First-principles data

MACE-MPA-0 (machine-learned potential) gives ordered RuGe0.5Si0.5 (P2_1, No. 4) a lowest zone-centre optic mode frequency (negative when imaginary) of 122.0 1/cm.